Simulation summary

Crystal	Symmetry	System	Functional	(S²σ/τ)_max at T = 300 K [×10¹⁰ W/(m K² s)]	(S²σ/τ)_max at T = 600 K [×10¹⁰ W/(m K² s)]	(S²σ/τ)_max at T = 900 K [×10¹⁰ W/(m K² s)]
Al2ZnSe3S	No. 1	p-type conduction	r2SCAN + spin-orbit coupling	23	42	50
Ba3GeO5	I4/mcm	holes	HSE06 + spin-orbit coupling	44	76	90